DFT results

VN [P-6m2, #187], vacancy-mediated migration of Ag, substitutional on the N site, paired with V_N
functional: RPBE on r2SCAN geometries
remark: not checked against measurements; the host rearranges differently round the pair and the lone vacancy
solute-vacancy binding energy (positive if they attract): 0.91 eV

TiSi2 [Cmcm], Cr migration by the vacancy mechanism, on Ti's site, paired with a vacancy of Ti, axes a < c < b
functional: PBEsol on r2SCAN geometries
remark: not checked against measurements
solute-vacancy binding energy (positive if they attract): 0.16 eV

RuSi [Pm-3m, #221], vacancy-mediated migration of Ga, substitutional on the Si site, paired with V_Si
functional: RPBE on r2SCAN geometries
remark: not checked against measurements; may not be converged with the cell's size
solute-vacancy binding energy (positive if they attract): -0.11 eV

Nb4N3 [I4/mmm, #139], vacancy-mediated migration of Pt, substitutional on the Nb site, paired with V_Nb
functional: PBEsol on r2SCAN geometries
remark: not checked against measurements
solute-vacancy binding energy (positive if they attract): 0.58 eV

ScAl [Pm-3m], Cr migration by the vacancy mechanism, on Al's site, paired with a vacancy of Al
functional: optB86b-vdW on r2SCAN geometries
remark: not checked against measurements
solute-vacancy binding energy (positive if they attract): -0.09 eV

NbN [P-6m2, #187], vacancy-mediated migration of Fe, substitutional on the Nb site, paired with V_Nb
functional: DFT (r2SCAN)
remark: not checked against measurements
solute-vacancy binding energy (positive if they attract): 0.18 eV

Ti [P63/mmc, #194], vacancy-mediated migration of Ru, substitutional on the Ti site, paired with V_Ti
functional: optB86b-vdW on r2SCAN geometries
remark: not checked against measurements
solute-vacancy binding energy (positive if they attract): 0.25 eV

HfC [Fm-3m, #225], vacancy-mediated migration of Mn, substitutional on the C site, paired with V_C
functional: DFT (r2SCAN)
remark: not checked against measurements
solute-vacancy binding energy (positive if they attract): 0.22 eV

TiSi [Pnma, #62], vacancy-mediated migration of Ta, on the Ti site, paired with a V_Ti, axes b < c < a
functional: PBEsol on r2SCAN geometries
remark: not checked against measurements
solute-vacancy binding energy (positive if they attract): 0.11 eV

AlRh [Pm-3m, #221], vacancy-mediated migration of Ti, substitutional on the Al site, paired with V_Al
functional: optB86b-vdW on r2SCAN geometries
remark: not checked against measurements
solute-vacancy binding energy (positive if they attract): 0.08 eV

Ni2Si [Pnma, #62], vacancy-mediated migration of Li, Ni-substitutional, in a pair with V_Ni, axes chosen so that c > a > b
functional: optB86b-vdW on r2SCAN geometries
remark: not checked against measurements
solute-vacancy binding energy (positive if they attract): 0.11 eV

TaN [P-62m], Mg migration by the vacancy mechanism, on Ta's site, paired with a vacancy of Ta
functional: optB86b-vdW on r2SCAN geometries
remark: not checked against measurements; may not be converged with the cell's size
solute-vacancy binding energy (positive if they attract): -0.44 eV